Calculated properties

GGA-PBE run on GaAlSc₂N₄ (P3m1, No. 156), 1 + 1 superlattice finished: direction-averaged hole mass m_h (harmonic mean) = 4.818 mₑ
GGA-PBEsol run on CdZnMg₂Te₄ (P4̄m2, No. 115), 3 + 3 superlattice finished: direction-averaged hole mass m_h (harmonic mean) = 0.303 mₑ
BLYP run on LuCsS₂ (R3̄m, No. 166) finished: direction-averaged hole mass m_h (harmonic mean) = 0.561 mₑ
GGA-PBEsol run on AlBNAs (P3m1, No. 156) finished: direction-averaged hole mass m_h (harmonic mean) = 0.314 mₑ
GGA-PBEsol run on hexagonal gadolinium sesquioxide (P3̄m1, No. 164) finished: direction-averaged hole mass m_h (harmonic mean) = 1.006 mₑ, largest local magnetic moment (spin contribution) = 6.905 μ_B
GGA-PBE run on AgRbMg₂F₆ (P4/mmm, No. 123), 1 + 1 superlattice (remark: doubtful) finished: direction-averaged hole mass m_h (harmonic mean) = 3.073 mₑ
r²SCAN run on Pb₂TlKI₆ (C2/m, No. 12), 2 + 2 superlattice (remark: doubtful) finished: direction-averaged hole mass m_h (harmonic mean) = 0.712 mₑ
DFT-LDA run on Li₄TeSeO₆ (P1, No. 1), 1 + 1 superlattice (remark: doubtful) finished: direction-averaged hole mass m_h (harmonic mean) = 2.493 mₑ
r²SCAN run on Al₂KCsF₈ (P4̄m2, No. 115), 1 + 1 superlattice finished: direction-averaged hole mass m_h (harmonic mean) = 4.640 mₑ
GGA-PBEsol run on SnCsIClBr (Pmm2, No. 25), 2 + 2 superlattice finished: direction-averaged hole mass m_h (harmonic mean) = 0.156 mₑ
r²SCAN run on CuTaO3 (R-3c) (remark: doubtful) finished: direction-averaged hole mass m_h (harmonic mean) = 3.290 mₑ
GGA-PBEsol run on PbSnCs₂Cl₆ (P4/mmm, No. 123), 1 + 1 superlattice finished: direction-averaged hole mass m_h (harmonic mean) = 0.117 mₑ
DFT-LDA run on SbAsS2I2 (Pmc21), 4 + 4 superlattice (remark: doubtful) finished: direction-averaged hole mass m_h (harmonic mean) = 1.034 mₑ
GGA-PBEsol run on Al₂Ga₂As₃Sb (C2, No. 5) finished: direction-averaged hole mass m_h (harmonic mean) = 0.132 mₑ
GGA-PBEsol run on InAlGa₂O₆ (Pm, No. 6), 2 + 2 superlattice (remark: doubtful) finished: direction-averaged hole mass m_h (harmonic mean) = 3.594 mₑ
r²SCAN run on SiGeN₂O (Cm, No. 8), 2 + 2 superlattice finished: direction-averaged hole mass m_h (harmonic mean) = 2.646 mₑ